At the r2SCAN meta-GGA level, Zr3PdPt2In3 (space group P-62m) shows an electron occupation of the 4d subshell per zirconium atom of 2.9, a mean energy of the filled zirconium 4d states measured from the Fermi level of -2.66 eV, an electron occupation of the 4d subshell per palladium atom of 9.2, a mean energy of the filled palladium 4d states measured from the Fermi level of -3.99 eV, an electron occupation of the 5d subshell per platinum atom of 8.9 and a mean energy of the filled platinum 5d states measured from the Fermi level of -4.10 eV.

At the r2SCAN meta-GGA level, PrTiGe (space group P4/nmm) shows an electron occupation of the 4p subshell per germanium atom of 3.2 and a mean energy of the filled germanium 4p states measured from the Fermi level of -2.14 eV.

According to r2SCAN meta-GGA, Ti2GaAl2 (space group P4/m) has an electron occupation of the 3d subshell per titanium atom of 3.0, a mean energy of the filled titanium 3d states measured from the Fermi level of -1.49 eV, an electron occupation of the 4s subshell per gallium atom of 1.1, a mean energy of the filled gallium 4s states measured from the Fermi level of -6.79 eV, an electron occupation of the 4p subshell per gallium atom of 2.4 and a mean energy of the filled gallium 4p states measured from the Fermi level of -3.46 eV.

According to r2SCAN meta-GGA, Ti6MoRh5 (space group Cmmm) has an electron occupation of the 3d subshell per titanium atom of 2.8, a mean energy of the filled titanium 3d states measured from the Fermi level of -2.74 eV, an electron occupation of the 4d subshell per molybdenum atom of 5.6, a mean energy of the filled molybdenum 4d states measured from the Fermi level of -2.27 eV, an electron occupation of the 4d subshell per rhodium atom of 8.3 and a mean energy of the filled rhodium 4d states measured from the Fermi level of -3.66 eV.

According to r2SCAN meta-GGA, Pd8BiSb2 (space group P-1) has an electron occupation of the 5s subshell per antimony atom of 1.5, a mean energy of the filled antimony 5s states measured from the Fermi level of -10.45 eV, an electron occupation of the 5p subshell per antimony atom of 3.2 and a mean energy of the filled antimony 5p states measured from the Fermi level of -4.50 eV.

At the r2SCAN meta-GGA level, Sc2(HPO3)3 (space group P6_3/m) shows an electron occupation of the 2p subshell per oxygen atom of 5.0 and a DOS-weighted average of E − E_VBM over occupied O 2p states of -2.16 eV.

At the r2SCAN meta-GGA level, BaScSn (space group P4/nmm) shows an electron occupation of the 5p subshell per barium atom of 6.0, a mean energy of the filled barium 5p states measured from the Fermi level of -14.27 eV, an electron occupation of the 3d subshell per scandium atom of 1.8, a mean energy of the filled scandium 3d states measured from the Fermi level of -1.19 eV, an electron occupation of the 5s subshell per tin atom of 1.6 and a mean energy of the filled tin 5s states measured from the Fermi level of -7.13 eV.

According to r2SCAN meta-GGA, YCo6Ge6 (space group Immm) has an electron occupation of the 4p subshell per germanium atom of 2.9 and a mean energy of the filled germanium 4p states measured from the Fermi level of -4.18 eV.

At the r2SCAN meta-GGA level, La6RuGe2 (space group P-62m) shows an electron occupation of the 4s subshell per germanium atom of 1.4, a mean energy of the filled germanium 4s states measured from the Fermi level of -8.04 eV, an electron occupation of the 4p subshell per germanium atom of 2.9 and a mean energy of the filled germanium 4p states measured from the Fermi level of -1.89 eV.

At the r2SCAN meta-GGA level, La2Ni3IrSb4 (space group P-4m2) shows an electron occupation of the 5d subshell per lanthanum atom of 2.3, a mean energy of the filled lanthanum 5d states measured from the Fermi level of -2.79 eV, an electron occupation of the 4f subshell per lanthanum atom of 0.2, a mean energy of the filled lanthanum 4f states measured from the Fermi level of -1.81 eV, an electron occupation of the 3d subshell per nickel atom of 9.0 and a mean energy of the filled nickel 3d states measured from the Fermi level of -2.01 eV.

At the r2SCAN meta-GGA level, NbFe3B2 (space group Cmmm) shows an electron occupation of the 4d subshell per niobium atom of 4.1, a mean energy of the filled niobium 4d states measured from the Fermi level of -2.64 eV, an electron occupation of the 3d subshell per iron atom of 6.8, a mean energy of the filled iron 3d states measured from the Fermi level of -2.67 eV, an electron occupation of the 2p subshell per boron atom of 2.7 and a mean energy of the filled boron 2p states measured from the Fermi level of -4.32 eV.

According to r2SCAN meta-GGA, TlSeO4 (space group R32) has an electron occupation of the 6s subshell per thallium atom of 1.4, a DOS-weighted average of E − E_VBM over occupied Tl 6s states of -2.82 eV, an electron occupation of the 6p subshell per thallium atom of 0.6, a DOS-weighted average of E − E_VBM over occupied Tl 6p states of -3.65 eV, an electron occupation of the 4p subshell per selenium atom of 1.4 and a DOS-weighted average of E − E_VBM over occupied Se 4p states of -5.43 eV.

At the r2SCAN meta-GGA level, TiVW6 (space group P4/mmm) shows an electron occupation of the 3d subshell per titanium atom of 2.9, a mean energy of the filled titanium 3d states measured from the Fermi level of -1.63 eV, an electron occupation of the 3d subshell per vanadium atom of 3.9, a mean energy of the filled vanadium 3d states measured from the Fermi level of -1.59 eV, an electron occupation of the 5d subshell per tungsten atom of 5.0 and a mean energy of the filled tungsten 5d states measured from the Fermi level of -2.45 eV.

At the r2SCAN meta-GGA level, rhombohedral YOF shows an electron occupation of the 4d subshell per yttrium atom of 1.1, a DOS-weighted average of E − E_VBM over occupied Y 4d states of -2.43 eV, an electron occupation of the 2p subshell per oxygen atom of 4.9, a DOS-weighted average of E − E_VBM over occupied O 2p states of -1.11 eV, an electron occupation of the 2p subshell per fluorine atom of 5.6 and a DOS-weighted average of E − E_VBM over occupied F 2p states of -3.92 eV.

At the r²SCAN+U level, Ca2InMoO6 (space group P2_1/c) shows an electron occupation of the 2p subshell per oxygen atom of 5.1 and a DOS-weighted average of E − E_VBM over occupied O 2p states of -3.44 eV.

According to r2SCAN meta-GGA, Sc2ZnGa2 (space group C2/m) has an electron occupation of the 3d subshell per scandium atom of 1.8, a mean energy of the filled scandium 3d states measured from the Fermi level of -1.54 eV, an electron occupation of the 3d subshell per zinc atom of 9.9, a mean energy of the filled zinc 3d states measured from the Fermi level of -7.62 eV, an electron occupation of the 4s subshell per gallium atom of 1.2 and a mean energy of the filled gallium 4s states measured from the Fermi level of -6.70 eV.

According to r²SCAN+rVV10, C14H13CuN5O2 (space group P-1) has an electron occupation of the 2p subshell per nitrogen atom of 3.3, a DOS-weighted average of E − E_VBM over occupied N 2p states of -5.10 eV, an electron occupation of the 1s subshell per hydrogen atom of 0.7 and a DOS-weighted average of E − E_VBM over occupied H 1s states of -6.36 eV.

At the r2SCAN meta-GGA level, Y3Ir2PtIn2Sn (space group Amm2) shows an electron occupation of the 5p subshell per tin atom of 2.8 and a mean energy of the filled tin 5p states measured from the Fermi level of -3.27 eV.

At the r²SCAN+rVV10 level, KGdSiSe4 (space group P2_1) shows an electron occupation of the 3p subshell per potassium atom of 6.0, a DOS-weighted average of E − E_VBM over occupied K 3p states of -13.24 eV, an electron occupation of the 5d subshell per gadolinium atom of 1.7, an electron occupation of the 4f subshell per gadolinium atom of 7.1, a DOS-weighted average of E − E_VBM over occupied Gd 4f states of -4.62 eV and an electron occupation of the 3p subshell per silicon atom of 2.3.

At the r²SCAN+U level, Sr2YUO6 (space group P2_1/c) shows an electron occupation of the 4d subshell per yttrium atom of 1.2, a DOS-weighted average of E − E_VBM over occupied Y 4d states of -3.43 eV, an electron occupation of the 6d subshell per uranium atom of 1.7, a DOS-weighted average of E − E_VBM over occupied U 6d states of -3.91 eV, an electron occupation of the 5f subshell per uranium atom of 2.6 and a DOS-weighted average of E − E_VBM over occupied U 5f states of -1.59 eV.

According to r²SCAN+rVV10, La4CoPdI2 (space group P2/m) has an electron occupation of the 5d subshell per lanthanum atom of 2.1, a mean energy of the filled lanthanum 5d states measured from the Fermi level of -2.03 eV, an electron occupation of the 4f subshell per lanthanum atom of 0.2, a mean energy of the filled lanthanum 4f states measured from the Fermi level of -1.96 eV, an electron occupation of the 3d subshell per cobalt atom of 7.9 and a mean energy of the filled cobalt 3d states measured from the Fermi level of -1.76 eV.

According to r2SCAN meta-GGA, Ag2CdPdF6 (space group C2/m) has an electron occupation of the 4d subshell per silver atom of 9.9, a DOS-weighted average of E − E_VBM over occupied Ag 4d states of -1.24 eV, an electron occupation of the 4d subshell per cadmium atom of 9.9, a DOS-weighted average of E − E_VBM over occupied Cd 4d states of -6.93 eV, an electron occupation of the 4d subshell per palladium atom of 8.4 and a DOS-weighted average of E − E_VBM over occupied Pd 4d states of -2.10 eV.

At the r2SCAN meta-GGA level, Hf2Ir2Au (space group P4/mbm) shows an electron occupation of the 5d subshell per hafnium atom of 3.0, a mean energy of the filled hafnium 5d states measured from the Fermi level of -3.19 eV, an electron occupation of the 5d subshell per iridium atom of 8.0, a mean energy of the filled iridium 5d states measured from the Fermi level of -3.12 eV, an electron occupation of the 5d subshell per gold atom of 9.6 and a mean energy of the filled gold 5d states measured from the Fermi level of -4.62 eV.

At the r²SCAN+rVV10 level, C18H11ClN2S (space group P-1) shows an electron occupation of the 2p subshell per carbon atom of 2.8, a DOS-weighted average of E − E_VBM over occupied C 2p states of -4.77 eV, an electron occupation of the 1s subshell per hydrogen atom of 0.7, a DOS-weighted average of E − E_VBM over occupied H 1s states of -5.73 eV, an electron occupation of the 2p subshell per nitrogen atom of 3.6 and a DOS-weighted average of E − E_VBM over occupied N 2p states of -3.23 eV.

At the r2SCAN meta-GGA level, LiCuZrS3 (space group P2_1/m) shows an electron occupation of the 3d subshell per copper atom of 9.7, a DOS-weighted average of E − E_VBM over occupied Cu 3d states of -2.43 eV, an electron occupation of the 4d subshell per zirconium atom of 2.7, an electron occupation of the 3p subshell per sulfur atom of 4.8 and a DOS-weighted average of E − E_VBM over occupied S 3p states of -3.14 eV.

At the r2SCAN meta-GGA level, Y4Ga2Si5 (space group P2/m) shows an electron occupation of the 3p subshell per silicon atom of 2.8 and a mean energy of the filled silicon 3p states measured from the Fermi level of -3.23 eV.

At the r²SCAN+rVV10 level, SnSb4Te7 (space group P-3m1) shows an electron occupation of the 5s subshell per tin atom of 1.9, a DOS-weighted average of E − E_VBM over occupied Sn 5s states of -6.38 eV, an electron occupation of the 5p subshell per tin atom of 2.0, an electron occupation of the 5s subshell per antimony atom of 1.9, a DOS-weighted average of E − E_VBM over occupied Sb 5s states of -9.24 eV and an electron occupation of the 5p subshell per antimony atom of 2.8.

According to r2SCAN meta-GGA, DySCl (space group P2_1/c) has an electron occupation of the 5d subshell per dysprosium atom of 1.7, an electron occupation of the 3p subshell per sulfur atom of 4.7, a DOS-weighted average of E − E_VBM over occupied S 3p states of -1.60 eV, an electron occupation of the 3p subshell per chlorine atom of 5.4 and a DOS-weighted average of E − E_VBM over occupied Cl 3p states of -3.16 eV.

According to r2SCAN meta-GGA, TaRhCuGa (space group F-43m) has an electron occupation of the 4s subshell per gallium atom of 1.1, a DOS-weighted average of E − E_VBM over occupied Ga 4s states of -7.68 eV, an electron occupation of the 4p subshell per gallium atom of 2.6 and a DOS-weighted average of E − E_VBM over occupied Ga 4p states of -3.72 eV.

At the r²SCAN+U level, Ba3TiMo2O9 (space group C2) shows an electron occupation of the 5p subshell per barium atom of 5.9, a DOS-weighted average of E − E_VBM over occupied Ba 5p states of -11.87 eV, an electron occupation of the 3d subshell per titanium atom of 2.0, a DOS-weighted average of E − E_VBM over occupied Ti 3d states of -4.41 eV, an electron occupation of the 4d subshell per molybdenum atom of 3.8 and a DOS-weighted average of E − E_VBM over occupied Mo 4d states of -4.05 eV.

According to r²SCAN+rVV10, Ba2SrPt4Sb3 (space group P-4m2) has an electron occupation of the 5p subshell per antimony atom of 3.8 and a mean energy of the filled antimony 5p states measured from the Fermi level of -3.56 eV.

According to r2SCAN meta-GGA, Ba5MgIn2 (space group I4/mcm) has an electron occupation of the 5p subshell per barium atom of 6.0, a mean energy of the filled barium 5p states measured from the Fermi level of -14.46 eV, an electron occupation of the 5s subshell per indium atom of 1.6, a mean energy of the filled indium 5s states measured from the Fermi level of -4.94 eV, an electron occupation of the 5p subshell per indium atom of 3.1 and a mean energy of the filled indium 5p states measured from the Fermi level of -0.87 eV.